Simulation summary

Formula; Space group; System; observed; Method; Enthalpy of formation [eV atom⁻¹]
KGeP; P63mc; -; -; r2SCAN+rVV10; -0.39
CsTiCuBi2; I-4m2; -; -; DFT (PBE); -0.20
Sc-Ta-Tc-Ir compound ScTaTcIr; F-43m; -; -; r2SCAN meta-GGA; -0.76
ZrSeCl3; P2/c; -; -; r2SCAN+D4; -1.81
K-Ti-Bi compound KTi3Bi5; P6/mmm; -; -; r2SCAN+rVV10; -0.34
lithium cerium nitride Li2CeN2; P-3m1; -; -; r2SCAN+rVV10; -1.15
Li2Mg2HgCd5; R-3m; -; -; r2SCAN meta-GGA; -0.16
K-Pt-Pb-Bi compound KPtPb2Bi; Cmcm; spin-unpolarized; -; r2SCAN meta-GGA; -0.30
sodium magnesium phosphide NaMgP; P-62m; -; -; r2SCAN meta-GGA; -0.65
TaBeB; P-6m2; -; -; r2SCAN meta-GGA; -0.73
ordered Hg0.5Zn0.5Cl2; I-4; -; -; r2SCAN+D4; -1.09
Ca3SbAs; R-3; -; -; r2SCAN meta-GGA; -1.23
TlTaBr5Cl3; P-1; -; -; r2SCAN+rVV10; -1.05
Cs2Mg(SeO3)2; R-3m; -; -; r2SCAN+rVV10; -1.75
beryllium polyphosphate; P2_1/c; -; -; r2SCAN+rVV10; -2.50
2H-LiNbSe2; P6_3/mmc; -; -; optB86b-vdW; -1.12
silver scandium oxide Ag2ScO2; P-3m1; -; -; r2SCAN meta-GGA; -1.93
yttrium oxyselenide; I4/mmm; -; -; r2SCAN meta-GGA; -3.38
HfSn2SeS5; P3m1; -; -; r2SCAN+rVV10; -0.91
CBrCl3; R3m; -; -; rev-vdW-DF2; -0.13
silver oxide Ag6O; P-3m1; -; -; r2SCAN+rVV10; -0.01
Ac-Ni-Pb compound AcNiPb; P-6m2; -; -; r2SCAN meta-GGA; -0.40
bismuth(III) chloride; P6_322; -; BiCl3 (phase not stated): formation enthalpy -379.1 kJ/mol (298 K); r2SCAN+D4; -1.19
thallium thiogallate; I-4m2; -; -; HSE06 hybrid DFT; -0.66